DFT results

According to DD-PBE0 on HSE06 geometries, a Fe-for-Si substitution in sinoite (Si2N2O) (charge state -1, total spin 5/2, approximate point group C1) has a net spin on all the Fe atoms of 4.21 electrons, a net spin on all the N atoms of 0.51 electrons, a net spin on all the O atoms of 0.18 electrons and a net spin on all the Si atoms of 0.10 electrons.
According to DD-PBE0 on HSE06 geometries, interstitial Fe in β-Si3N4 (space group P63/m) (charge +1, spin 3/2, about S6 symmetry) has a net spin on all the Fe atoms of 2.93 electrons, a net spin on all the N atoms of 0.10 electrons and a net spin on all the Si atoms of -0.03 electrons.
At the PBEsol on HSE06 geometries level, interstitial Fe in wurtzite GaN (space group P63mc) (charge +3, spin 5/2, about C3v symmetry) shows a net spin on all the Fe atoms of 3.46 electrons, a net spin on all the Ga atoms of 0.14 electrons and a net spin on all the N atoms of 1.40 electrons.
According to PBEsol on HSE06 geometries, a Fe-for-Ti substitution in anatase (TiO2) (charge: +1 e, spin state: S = 3/2, approximate point group: -42m (D2d)) (remark: a lower, rearranged state exists) has a net spin on all the Fe atoms of 2.28 electrons, a net spin on all the O atoms of 0.66 electrons and a net spin on all the Ti atoms of 0.07 electrons.